{"compound": "Sc4InS2", "space_group": "Cmcm", "system": "neutral S vacancy, 28-atom cell, from the pure elements", "method": "PBEsol", "remark": "doubtful: it relaxed to a cell whose proportions differ from the given one's by over 8%", "energy of formation [eV]": 4.63}